DFT results

formula	functional	remark	E_th (thermochemical, 0 K) [eV]
gas-phase dissociative electron attachment e⁻ + P(tBu)Cl2 → PCl2 + tBu⁻	r2SCAN-D4//ωB97X-D3(BJ)	not checked against measurements	2.62
the gas-phase dissociative electron attachment e⁻ + Si(vinyl)F3 → SiF3⁻ + C2H3	CCSD(T)//ωB97X-D3(BJ)	not checked against measurements	2.26
the gas-phase dissociative electron attachment e⁻ + TiCl3(StBu) → TiCl3⁻ + StBu	ωB97M-V//ωB97X-D3(BJ)	not checked against measurements; far from the other functionals	0.32
the gas-phase dissociative ionization e⁻ + SnMe2(OH)2 → SnMe2(OH) + OH⁺ + 2 e⁻	B2GP-PLYP-D3(BJ)//ωB97X-D3(BJ)	not checked against measurements	16.96